PtV$_2$Ge$_4$ (R$\bar{3}$m), lattice parameters set to PtNi$_2$Ge$_4$ values; DFT-r2SCAN; average nearest-neighbor distance ⟨d$_{NN}$⟩: 2.461 Å; V-site bond length averaged over the 8 nearest neighbours: 2.492 Å
HfWMn$_4$ (F$\bar{4}$3m), ε = +4.5% along [111], all other strain components zero; DFT-r2SCAN; average nearest-neighbor distance ⟨d$_{NN}$⟩: 2.531 Å; d$_{min}$(Hf–first shell): 2.798 Å; longest center-to-vertex distance in the Hf coordination polyhedron: 3.006 Å
RbMnBiCl$_6$ (P312), lattice parameters set to CsMnBiCl$_6$ values; DFT-PBEsol; average nearest-neighbor distance ⟨d$_{NN}$⟩: 2.643 Å; Rb-site bond length averaged over the 6 nearest neighbours: 3.420 Å
Pb$_2$Hg$_2$STe$_3$ (P3m1), lattice parameters set to Cd$_2$Hg$_2$STe$_3$ values; DFT-r2SCAN; average nearest-neighbor distance ⟨d$_{NN}$⟩: 2.768 Å; Pb-site bond length averaged over the 4 nearest neighbours: 2.951 Å
PtAgRu$_6$ (P2/m), lattice parameters set to CoAgRu$_6$ values; DFT-PBEsol; average nearest-neighbor distance ⟨d$_{NN}$⟩: 2.606 Å; Pt-site bond length averaged over the 12 nearest neighbours: 2.701 Å
MgSc$_4$Co$_5$ (P4/mmm), lattice parameters set to MgV$_4$Co$_5$ values; DFT-r2SCAN; average nearest-neighbor distance ⟨d$_{NN}$⟩: 2.513 Å; Sc-site bond length averaged over the 8 nearest neighbours: 2.535 Å
In$_4$Bi (P$\bar{3}$m1), shear strain of +3.6% between the [0001] and [11$\bar{2}$0] directions; DFT-r2SCAN; average nearest-neighbor distance ⟨d$_{NN}$⟩: 3.267 Å; d$_{min}$(Bi–first shell): 3.362 Å
CaRuPb$_2$O$_6$ (R$\bar{3}$), ε = +4.5% along [1$\bar{1}$00], all other strain components zero; DFT-r2SCAN; average nearest-neighbor distance ⟨d$_{NN}$⟩: 2.083 Å; d$_{min}$(O–first shell): 1.923 Å; longest center-to-vertex distance in the O coordination polyhedron: 1.956 Å